Computed values

CoSb2F12 (cobalt(II) hexafluoroantimonate) (P-1)
functional: r2SCAN+U+rVV10
slope of Eg versus pressure: -42.5 meV/GPa
calculated band-gap deformation potential dE_g/d ln V: 1.19 eV
calculated V(∂Eg^dir/∂V): 1.18 eV
fractional change in magnetic moment per fractional change in volume: -0.01
bulk modulus B: 27.9 GPa

Fe3B7O13F (R3c)
functional: r2SCAN+U
slope of Eg versus pressure: -4.5 meV/GPa
calculated band-gap deformation potential dE_g/d ln V: 0.65 eV
calculated V(∂Eg^dir/∂V): 0.65 eV
fractional change in magnetic moment per fractional change in volume: 0.02
bulk modulus B: 147 GPa